| formula | case | theory | remark | energy change from the stoichiometric interface (relative to N2 and O2 at 0 K, uncorrected) [eV per N replaced] |
|---|---|---|---|---|
| wurtzite Al0.67Sc0.33N(0001) film sandwiched between two Pt(111) electrodes under short-circuit boundary conditions | 8 cation planes thick, ordered alloy with zigzag chains of the rarer cation, fcc Pt strained to fit the film, abrupt single-domain model, with 1/3 N removed and 1/3 O added for each outermost cation at its top interface, polarized away from the top interface | PBEsol on r2SCAN+rVV10 geometries | not checked against measurements; includes any change in the interface's reconstruction | -3.42 |